isolated Kr⁰–Zr⁰ atom pair, spin treatment: unrestricted, state: lowest found by scalar-relativistic MP2 (remark: unlike r2SCAN's) => net number of unpaired electrons at 1.3 Å 2, net number of unpaired electrons at 1.4 Å 2, net number of unpaired electrons at 1.5 Å 2, net number of unpaired electrons at 1.6 Å 2, net number of unpaired electrons at 2.2 Å 2, net number of unpaired electrons at 2.4 Å 2
isolated Ag⁰–Sn⁰ atom pair, spin treatment: unrestricted, state: lowest found by scalar-relativistic LDA (remark: unlike r2SCAN's) => net number of unpaired electrons at 0.5 Å 3, net number of unpaired electrons at 1.5 Å 1, net number of unpaired electrons at 1.6 Å 1
isolated N⁰–Co⁰ atom pair, spin treatment: unrestricted, state: lowest found by scalar-relativistic r²SCAN => net number of unpaired electrons at 0.4 Å 2, net number of unpaired electrons at 0.5 Å 2, net number of unpaired electrons at 0.6 Å 2, net number of unpaired electrons at 0.7 Å 2, net number of unpaired electrons at 0.8 Å 2, net number of unpaired electrons at 0.9 Å 2
isolated Cr⁰–Kr⁰ atom pair, spin treatment: unrestricted, state: lowest found by scalar-relativistic r²SCAN => net number of unpaired electrons at 0.25 Å 2, net number of unpaired electrons at 0.3 Å 2, net number of unpaired electrons at 0.4 Å 2, net number of unpaired electrons at 0.45 Å 2, net number of unpaired electrons at 0.5 Å 2, net number of unpaired electrons at 0.6 Å 2
isolated Rh⁰–Pd⁰ atom pair, spin treatment: unrestricted, state: lowest found by scalar-relativistic MP2 (remark: less sure, as one determinant describes the pair poorly; unlike r2SCAN's) => net number of unpaired electrons at 0.5 Å 3
isolated Fe⁰–Cd⁰ atom pair, spin treatment: unrestricted, state: lowest found by scalar-relativistic ωB97M-V (remark: unlike r2SCAN's) => net number of unpaired electrons at 1.5 Å 2
isolated Mg⁰–Cd⁰ atom pair, spin treatment: unrestricted, state: lowest found by scalar-relativistic r²SCAN => net number of unpaired electrons at 1.2 Å 2, net number of unpaired electrons at 1.3 Å 2, net number of unpaired electrons at 1.4 Å 2, net number of unpaired electrons at 1.5 Å 2, net number of unpaired electrons at 1.6 Å 2, net number of unpaired electrons at 1.8 Å 0.00
an isolated pair of neutral Al and Mn atoms, lowest electronic state found, spin-unrestricted by scalar-relativistic MP2 (remark: unlike r2SCAN's) => net number of unpaired electrons at 0.9 Å 0.00, net number of unpaired electrons at 1 Å 0.00, net number of unpaired electrons at 1.2 Å 2, net number of unpaired electrons at 1.3 Å 2, net number of unpaired electrons at 1.4 Å 2
isolated Zn⁰–Y⁰ atom pair, spin treatment: unrestricted, state: lowest found by scalar-relativistic ωB97M-V (remark: unlike r2SCAN's) => net number of unpaired electrons at 0.25 Å 1, net number of unpaired electrons at 0.6 Å 3, net number of unpaired electrons at 1.2 Å 1, net number of unpaired electrons at 1.3 Å 1, net number of unpaired electrons at 1.4 Å 1, net number of unpaired electrons at 2.4 Å 1
isolated Si⁰–Lu⁰ atom pair, spin treatment: unrestricted, state: lowest found by scalar-relativistic ωB97M-V (remark: unlike r2SCAN's) => net number of unpaired electrons at 0.6 Å 1
isolated Cl⁰–Co⁰ atom pair, spin treatment: unrestricted, state: lowest found by scalar-relativistic r²SCAN => net number of unpaired electrons at 1.1 Å 2, net number of unpaired electrons at 1.2 Å 2, net number of unpaired electrons at 1.3 Å 2, net number of unpaired electrons at 1.4 Å 2, net number of unpaired electrons at 1.5 Å 2, net number of unpaired electrons at 1.6 Å 2
isolated Se⁰–La⁰ atom pair, spin treatment: unrestricted, state: lowest found by scalar-relativistic PBE0 (remark: unlike r2SCAN's) => net number of unpaired electrons at 1.1 Å 1
isolated Mo⁰–Hf⁰ atom pair, spin treatment: unrestricted, state: lowest found by scalar-relativistic CCSD(T) (remark: unlike r2SCAN's) => net number of unpaired electrons at 1.6 Å 0.00
an isolated pair of neutral Zn and Os atoms, lowest electronic state found, spin-unrestricted by scalar-relativistic CCSD(T) (remark: unlike r2SCAN's) => net number of unpaired electrons at 1.4 Å 0.00
isolated Cr⁰–Cs⁰ atom pair, spin treatment: unrestricted, state: lowest found by scalar-relativistic r²SCAN => net number of unpaired electrons at 0.8 Å 1, net number of unpaired electrons at 0.9 Å 1, net number of unpaired electrons at 1 Å 1, net number of unpaired electrons at 1.1 Å 1, net number of unpaired electrons at 1.2 Å 3, net number of unpaired electrons at 1.3 Å 3
isolated Zn⁰–Hg⁰ atom pair, spin treatment: unrestricted, state: lowest found by scalar-relativistic MP2 (remark: unlike r2SCAN's) => net number of unpaired electrons at 1.3 Å 0.00
isolated B⁰–Mo⁰ atom pair, spin treatment: unrestricted, state: lowest found by scalar-relativistic r²SCAN (remark: spin-contaminated, so the true ground state's may differ) => net number of unpaired electrons at 1.5 Å 1
isolated Be⁰–In⁰ atom pair, spin treatment: unrestricted, state: lowest found by scalar-relativistic r²SCAN => net number of unpaired electrons at 1.5 Å 3, net number of unpaired electrons at 1.6 Å 3, net number of unpaired electrons at 1.8 Å 3, net number of unpaired electrons at 2.2 Å 1, net number of unpaired electrons at 2.4 Å 1
an isolated pair of neutral Li and Sc atoms, lowest electronic state found, spin-unrestricted by scalar-relativistic r²SCAN => net number of unpaired electrons at 0.3 Å 2, net number of unpaired electrons at 0.35 Å 2, net number of unpaired electrons at 0.4 Å 2, net number of unpaired electrons at 0.45 Å 2, net number of unpaired electrons at 0.5 Å 2, net number of unpaired electrons at 0.6 Å 2
isolated Pd⁰–Ta⁰ atom pair, spin treatment: unrestricted, state: lowest found by scalar-relativistic r²SCAN => net number of unpaired electrons at 0.4 Å 3, net number of unpaired electrons at 0.45 Å 5, net number of unpaired electrons at 0.5 Å 5, net number of unpaired electrons at 0.6 Å 5, net number of unpaired electrons at 0.7 Å 5, net number of unpaired electrons at 0.9 Å 3
isolated Br⁰–Zr⁰ atom pair, spin treatment: unrestricted, state: lowest found by scalar-relativistic MP2 (remark: less sure, as one determinant describes the pair poorly; unlike r2SCAN's) => net number of unpaired electrons at 2.2 Å 3
isolated He⁰–V⁰ atom pair, spin treatment: unrestricted, state: lowest found by scalar-relativistic Hartree-Fock (remark: unlike r2SCAN's) => net number of unpaired electrons at 0.07 Å 7, net number of unpaired electrons at 0.2 Å 3, net number of unpaired electrons at 0.25 Å 3, net number of unpaired electrons at 0.3 Å 3, net number of unpaired electrons at 0.4 Å 3, net number of unpaired electrons at 0.45 Å 3
an isolated pair of neutral Al and Mo atoms, lowest electronic state found, spin-unrestricted by scalar-relativistic Hartree-Fock (remark: unlike r2SCAN's) => net number of unpaired electrons at 0.6 Å 3, net number of unpaired electrons at 0.8 Å 3, net number of unpaired electrons at 1.1 Å 3, net number of unpaired electrons at 1.8 Å 5, net number of unpaired electrons at 2.4 Å 7
isolated V⁰–Zr⁰ atom pair, spin treatment: unrestricted, state: lowest found by scalar-relativistic Hartree-Fock (remark: unlike r2SCAN's) => net number of unpaired electrons at 0.25 Å 3, net number of unpaired electrons at 0.45 Å 3, net number of unpaired electrons at 1.3 Å 3, net number of unpaired electrons at 1.4 Å 3, net number of unpaired electrons at 1.5 Å 3, net number of unpaired electrons at 1.8 Å 1
isolated Ar⁰–Ca⁰ atom pair, spin treatment: unrestricted, state: lowest found by scalar-relativistic MP2 (remark: unlike r2SCAN's) => net number of unpaired electrons at 0.2 Å 4, net number of unpaired electrons at 0.25 Å 0.00, net number of unpaired electrons at 0.7 Å 2
isolated O⁰–Zr⁰ atom pair, spin treatment: unrestricted, state: lowest found by scalar-relativistic CCSD(T) (remark: less sure, as one determinant describes the pair poorly; unlike r2SCAN's) => net number of unpaired electrons at 0.7 Å 2
isolated H⁰–Os⁰ atom pair, spin treatment: unrestricted, state: lowest found by scalar-relativistic r²SCAN => net number of unpaired electrons at 0.7 Å 3, net number of unpaired electrons at 0.8 Å 3, net number of unpaired electrons at 0.9 Å 3, net number of unpaired electrons at 1 Å 3, net number of unpaired electrons at 1.1 Å 3, net number of unpaired electrons at 1.2 Å 3
isolated Cr⁰–In⁰ atom pair, spin treatment: unrestricted, state: lowest found by scalar-relativistic r²SCAN => net number of unpaired electrons at 0.3 Å 3, net number of unpaired electrons at 0.35 Å 1, net number of unpaired electrons at 0.4 Å 1, net number of unpaired electrons at 0.45 Å 1, net number of unpaired electrons at 0.5 Å 3, net number of unpaired electrons at 0.6 Å 3
isolated Ga⁰–Sr⁰ atom pair, spin treatment: unrestricted, state: lowest found by scalar-relativistic Hartree-Fock (remark: unlike r2SCAN's) => net number of unpaired electrons at 1.5 Å 3, net number of unpaired electrons at 1.6 Å 3
an isolated pair of neutral Y and Hg atoms, lowest electronic state found, spin-unrestricted by scalar-relativistic r²SCAN (remark: spin-contaminated, so the true ground state's may differ) => net number of unpaired electrons at 2.6 Å 1, net number of unpaired electrons at 2.8 Å 1, net number of unpaired electrons at 3 Å 1
isolated Mn⁰–Rh⁰ atom pair, spin treatment: unrestricted, state: lowest found by scalar-relativistic MP2 (remark: less sure, as one determinant describes the pair poorly; unlike r2SCAN's) => net number of unpaired electrons at 1.5 Å 0.00
an isolated pair of neutral Na and Ar atoms, lowest electronic state found, spin-unrestricted by scalar-relativistic r²SCAN => net number of unpaired electrons at 1.1 Å 1, net number of unpaired electrons at 1.2 Å 1, net number of unpaired electrons at 1.3 Å 1, net number of unpaired electrons at 1.4 Å 1, net number of unpaired electrons at 1.5 Å 1, net number of unpaired electrons at 1.6 Å 1